Simulation summary

ScHfCu2 in P4/mmm, -0.5% uniaxial strain along [100] | MACE-MPA-0 (machine-learned potential) | strain energy 0.124 meV/atom | uniaxial stress (+ tensile, − compressive) -0.460 GPa
low quartz (O₂Si), (0001) plane strained biaxially by +1.2% | Vashishta (force field) | strain energy 0.840 meV/atom | average in-plane normal stress (+ tensile, − compressive) 0.873 GPa
zeta phase FeZn₁₃, (001) plane strained biaxially by -2% | MACE-MPA-0 (machine-learned potential) | strain energy 4.529 meV/atom | average in-plane normal stress (+ tensile, − compressive) -2.564 GPa
ordered W₀.₅Mo₀.₅ in Cmmm, +1.5% biaxial strain in (010), no Poisson relaxation | PBE (remark: doubtful) | strain energy 12.50 meV/atom
PbSnTe₂ in P4/mmm, +0.8% [001] uniaxial strain | vdW-DF-cx | strain energy 0.811 meV/atom | uniaxial stress (+ tensile, − compressive) 0.926 GPa
Ag₆SnZn in Pmm2, (100) plane strained biaxially by +2.4% | PBEsol (remark: doubtful) | strain energy 8.399 meV/atom
FeNiO₂ in C2/m, (100) plane strained biaxially by +2% | MACE-MPA-0 (machine-learned potential) (remark: doubtful) | strain energy 7.215 meV/atom | average in-plane normal stress (+ tensile, − compressive) 5.608 GPa
ordered CdS₀.₅Se₀.₅ in P4/mmm, (001) plane strained biaxially by -1% | PET-MAD-S 1.6 (machine-learned potential) | strain energy 1.856 meV/atom | average in-plane normal stress (+ tensile, − compressive) -1.412 GPa